Ag4Cu (Fmmm)
functional: PBEsol
density of electronic states g(E) within roughly 0.4 eV on either side of the Fermi level: 0.266 states/eV per atom

WTa3 (Immm)
functional: SG4
density of electronic states g(E) within roughly 0.4 eV on either side of the Fermi level: 1.055 states/eV per atom

Pt6Si4Ta (P-6m2)
functional: mBEEF
density of electronic states g(E) within roughly 0.4 eV on either side of the Fermi level: 0.414 states/eV per atom

Ge4NiPd4PtRu2 (I-42m)
functional: r²SCAN
density of electronic states g(E) within roughly 0.4 eV on either side of the Fermi level: 0.689 states/eV per atom
maximum phonon frequency at Γ (simulation cell): 299.8 cm^-1

TiPdGe (P-62m)
functional: r²SCAN+rVV10
density of electronic states g(E) within roughly 0.4 eV on either side of the Fermi level: 0.573 states/eV per atom

Pt4S2Se5Te (P3m1), biaxial ε_∥ = +1%, (0001) plane
functional: rVV10
density of electronic states g(E) within roughly 0.4 eV on either side of the Fermi level: 0.315 states/eV per atom
strain energy: 2.059 meV/atom
direction-averaged in-plane stress σ_ip (positive for tension): 1.487 GPa

Ge2V (P6222)
functional: r²SCAN
density of electronic states g(E) within roughly 0.4 eV on either side of the Fermi level: 0.494 states/eV per atom

La2Rh3Ni (R-3m)
functional: HSE06
density of electronic states g(E) within roughly 0.4 eV on either side of the Fermi level: 0.454 states/eV per atom

In2NP4Sc3 (Cm)
functional: HSE06
density of electronic states g(E) within roughly 0.4 eV on either side of the Fermi level: 0.120 states/eV per atom

MgSc2In3 (P2/m)
functional: r²SCAN
density of electronic states g(E) within roughly 0.4 eV on either side of the Fermi level: 0.583 states/eV per atom

Ag2InLu (I4/mmm)
functional: PBEsol+SOC
density of electronic states g(E) within roughly 0.4 eV on either side of the Fermi level: 0.340 states/eV per atom

Pd4Te (P-421c)
functional: optB88-vdW
density of electronic states g(E) within roughly 0.4 eV on either side of the Fermi level: 0.475 states/eV per atom

Mn3RuSn8 (P422)
functional: r²SCAN
density of electronic states g(E) within roughly 0.4 eV on either side of the Fermi level: 0.482 states/eV per atom
degree of spin polarisation around E_F: -11.90 %
maximum phonon frequency at Γ (simulation cell): 219.2 cm^-1
max. atomic spin moment m_s: 3.751 μ_B
enthalpy of mixing ΔH_mix from the I4/mcm end members MnSn2 and RuSn2: -37.23 meV/atom

Mo3NbS2Se6 (P3m1)
functional: vdW-DF-cx+SOC
density of electronic states g(E) within roughly 0.4 eV on either side of the Fermi level: 0.226 states/eV per atom

RuAl2 (P4/mmm)
functional: PBEsol
density of electronic states g(E) within roughly 0.4 eV on either side of the Fermi level: 0.400 states/eV per atom
maximum phonon frequency at Γ (simulation cell): 415.1 cm^-1

Hf2SSe3 (P-1), on the lattice of Ti2SSe3
functional: r²SCAN
density of electronic states g(E) within roughly 0.4 eV on either side of the Fermi level: 0.101 states/eV per atom

TaMo3Se7Te (P3m1)
functional: HSE06+D3(BJ)
density of electronic states g(E) within roughly 0.4 eV on either side of the Fermi level: 0.178 states/eV per atom
G_Hill: 49.20 GPa
aggregate Young's modulus Y (VRH): 118.5 GPa
elastic constant C11: 202.2 GPa
elastic constant C12: 50.21 GPa
elastic constant C13: 15.02 GPa

MgNbPt2 (Cmmm)
functional: LDA
density of electronic states g(E) within roughly 0.4 eV on either side of the Fermi level: 0.405 states/eV per atom

C3GeSi3Sn5 (Cm), biaxial ε_∥ = +1%, (010) plane
functional: HSE06
density of electronic states g(E) within roughly 0.4 eV on either side of the Fermi level: 0.058 states/eV per atom
strain energy: 2.574 meV/atom
direction-averaged in-plane stress σ_ip (positive for tension): 2.004 GPa

WF5 (C2/c)
functional: r²SCAN+rVV10
density of electronic states g(E) within roughly 0.4 eV on either side of the Fermi level: 0.547 states/eV per atom
maximum phonon frequency at Γ (simulation cell): 729.5 cm^-1

C6Hf2Mo3V (P3m1), lattice parameters set to Hf2Ta3VC6 values
functional: r²SCAN+SOC
density of electronic states g(E) within roughly 0.4 eV on either side of the Fermi level: 0.457 states/eV per atom

Al3Ga3Ni4V2 (I4/mmm)
functional: PBEsol
density of electronic states g(E) within roughly 0.4 eV on either side of the Fermi level: 0.522 states/eV per atom
G_Hill: 73.10 GPa
aggregate Young's modulus Y (VRH): 191.7 GPa
maximum phonon frequency at Γ (simulation cell): 338.6 cm^-1
enthalpy of mixing ΔH_mix from the P4/mmm end members VNi2Al3 and VNi2Ga3: -7.642 meV/atom
Poisson's ratio from the Hill-averaged bulk and shear moduli: 0.312

As4Bi2Ga3In3 (P3m1)
functional: r²SCAN
density of electronic states g(E) within roughly 0.4 eV on either side of the Fermi level: 0.092 states/eV per atom

TaS2 (Cm)
functional: HSE06+D3(BJ)
density of electronic states g(E) within roughly 0.4 eV on either side of the Fermi level: 0.518 states/eV per atom